DFT results

| compound | system | method | remark | projected weight of the lowest-energy conduction band state on layer 2 from the bottom [%] | projected weight of the lowest-energy conduction band state on layer 3 from the bottom [%] |
|---|---|---|---|---|---|
| stack of α-In2Se3 (fourfold side down), α-In2Se3 (fourfold side down) and α-In2Se3 (fourfold side up) (bottom to top) in AbBcA CaAbC BaCcB stacking | sites lettered from the bottom, anions in capitals | r2SCAN+rVV10 | not checked against measurements; rough, as the gap is nearly or fully closed | 8 | 1 |
| stack of α-In2Se3-type Ga2Se3 (fourfold side up), α-In2Se3-type Ga2Se3 (fourfold side up) and α-In2Se3-type Ga2Se3 (fourfold side down) (bottom to top) in AcBbA BaCcB CaAbC stacking | sites lettered from the bottom, anions in capitals | HSE06 on r2SCAN+rVV10 geometries | not checked against measurements | 48 | 50 |
| stack of MoS2, WS2 and WS2 (bottom to top) in AbA BcB CaC stacking | sites lettered from the bottom, anions in capitals, strained to a common lattice | rev-vdW-DF2 with spin-orbit coupling | not checked against measurements | 0.00 | 0.00 |
| AbA-BcB-CbC-stacked 3-layer WS<sub>2</sub> | sites lettered from the bottom, anions in capitals | rev-vdW-DF2 with spin-orbit coupling | not checked against measurements | 45 | 10 |
| monolayer WSe<sub>2</sub> sandwiched between two MoSe<sub>2</sub> monolayers in the AbA CaC AbA configuration | sites lettered from the bottom, anions in capitals, strained to a common lattice | rev-vdW-DF2 with spin-orbit coupling | not checked against measurements | 44 | 28 |